Task: estimate the DFT-LDA result for the (10-10) MgAgCl3 surface in P-31m (film thickness 11.4 Å).
Answer: E_vac − E_VBM 7.34 eV

Task: estimate the PBEsol+U result for the (010) La2ZnTiO6 surface in P2_1/c (film thickness 11.2 Å).
Answer: E_vac − E_VBM 5.72 eV

Q: What does DFT-LDA give for a (100)-oriented film of Tl2HSBr (~12 Å thick, indexed on the ordered crystal's axes, outermost Tl replaced by Cs)?
A: The E_vac − E_VBM is 4.40 eV.

Q: What does DFT-LDA give for the (11-20) TlCdSbBr6 surface in P312 (film thickness 14.3 Å)?
A: The E_vac − E_VBM is 6.76 eV.

Q: What does sX-LDA give for the (11-20) AlBN2 surface in R3m (film thickness 5.7 Å)?
A: The E_vac − E_VBM is 6.13 eV.

Task: estimate the r2SCAN+rVV10 result for the (110) BeCdO2 surface in I-42d (film thickness 8.2 Å).
Answer: E_vac − E_VBM 6.03 eV

Task: estimate the r2SCAN meta-GGA result for the (11-20) surface of NaLuSe2 in R-3m (6.0 Å film).
Answer: E_vac − E_VBM 4.70 eV

Task: estimate the r2SCAN meta-GGA result for the (11-20) KBrF6 surface in R-3m (film thickness 7.7 Å).
Answer: E_vac − E_VBM 8.59 eV